{"formula": "Ba3Lu2WO9", "sg": "P-3m1, trigonal", "xc": "r²SCAN", "calculated direct band gap [eV]": 2.64, "calculated band-gap energy (incl. SOC) [eV]": 2.37}
{"formula": "CsPuWO6", "sg": "Imma, orthorhombic", "xc": "HSE", "calculated direct band gap [eV]": 2.34}
{"formula": "LaWO4Br", "sg": "C2/m, monoclinic", "xc": "HSE", "calculated direct band gap [eV]": 4.06, "calculated band-gap energy (incl. SOC) [eV]": 3.70, "calculated min. direct gap (incl. SOC) [eV]": 4.00}
{"formula": "BaNi2(AsO4)2", "sg": "R-3, rhombohedral", "xc": "HSE", "calculated direct band gap [eV]": 4.89}
{"formula": "C14H6CrO6S", "sg": "P-1", "xc": "r2SCAN+rVV10", "calculated direct band gap [eV]": 1.60}
{"formula": "KOsBr6", "sg": "R-3m, rhombohedral", "xc": "HSE", "calculated direct band gap [eV]": 1.41}
{"formula": "BaBiCuTe3", "sg": "P21/m, monoclinic", "xc": "r2SCAN+rVV10", "calculated direct band gap [eV]": 0.78, "calculated band-gap energy (incl. SOC) [eV]": 0.08}
{"formula": "Li5Fe2(CO3)2(PO4)2", "sg": "P1, triclinic", "xc": "HSE", "calculated direct band gap [eV]": 1.22}